{"compound": "orthorhombic VZrHf₂O₈", "space_group": "Cmmm", "method": "r2SCAN+rVV10", "net spin moment [μB/atom]": 0.08}